Simulation summary

Within MACE-MPA-0 (machine-learned potential), orthorhombic Mg3Sc3Tl2 (No. 38) is found to have a formation energy of -0.11 eV/atom. Within GGA-PBEsol, tetragonal NaLaZr2O6 (No. 123) is found to have a formation energy of -3.23 eV/atom. Within AM05, chalcopyrite zinc germanium diarsenide (No. 122) (remark: doubtful: it includes the strain energy of another functional's geometry) is found to have a formation energy of -0.13 eV/atom. In experiments on it, the formation enthalpy is -73.2 kJ/mol, or -0.19 eV/atom. Within GGA-PBE, LaTaO4 (Cmc21) (remark: doubtful: it includes the strain energy of another functional's geometry) is found to have a formation energy of -3.26 eV/atom. Within GGA-PBE, rhombohedral HfSnS4 (No. 166) is found to have a formation energy of -0.64 eV/atom. Within SevenNet-l3i5 (machine-learned potential), tetragonal Pb2ZrHfO6 (No. 99) is found to have a formation energy of -2.49 eV/atom. Within GGA-PBEsol, cubic Ti2Ge (No. 227) is found to have a formation energy of -0.09 eV/atom. Within GGA-PBE, TaNbC2 (C2/m) (C2/m order) is found to have a formation energy of -0.65 eV/atom. Within GGA-PBE, trigonal Al4PN2Sb (No. 156) is found to have a formation energy of -0.53 eV/atom. Within SevenNet-0 (machine-learned potential), orthorhombic LiLaPbP2 (No. 47) is found to have a formation energy of -0.71 eV/atom. monoclinic LuScNi4O8 (No. 12) was studied in GGA-PBE (remark: doubtful: it includes the strain energy of another functional's geometry), where its formation energy equals -1.74 eV/atom. Within PET-OMAD-S (machine-learned potential), monoclinic AuAg2Cu2In7 (No. 3) is found to have a formation energy of -0.02 eV/atom.